DFT results

With hybrid DFT (HSE06), we obtain for Al2 Se1 Sn1 in I-42d, No. 122 a theoretical band gap of 1.63 eV.